Calculated properties

Ge dangling-bond defect of the Ge_2O≡Ge type near the interface of GeO₂ on Ge(001), 0.9 Å into the Ge from interface 1, total charge 0, reaction: among the atoms of Ge-H + HCl, a step that breaks Ge-H and O-H and forms Ge-Cl and H-H | RPBE (remark: one path at one site in one model; the products have a lower arrangement; not checked against measurements) | final-state energy relative to the isolated neutral passivated site and gas-phase HCl 2.03 eV